First-principles data

Formula	Symmetry	Theory	Result
orthorhombic Zr2SnGeO8	Immm	rigid-ion Morse (force field)	isotropic shear modulus μ (Hill approximation) 121.0 GPa; VRH-averaged elastic modulus E 312.8 GPa; Γ-point frequency of the computational cell's topmost phonon branch 943.6 cm⁻¹; polycrystalline Poisson's ratio ν (Hill average) 0.292; longitudinal wave velocity of the polycrystalline aggregate 8.340 km/s; S-wave velocity of the polycrystalline material 4.521 km/s
orthorhombic SnGeSi4	Imm2	PW91	conduction-band effective mass 0.27 m_0